Calculated properties

AgTlI2 in I4/mcm, neutral Tl vacancy, 32-atom cell | r2SCAN | mean outward relaxation of the nearest neighbours around the defect: -0.035 angstrom | max. displacement of host atoms: 0.286 angstrom
FeCo6P4 in P-6m2, neutral P vacancy (6-fold site), 33-atom cell | PBEsol (remark: not the ground state) | mean outward relaxation of the nearest neighbours around the defect: 0.021 angstrom | max. displacement of host atoms: 0.697 angstrom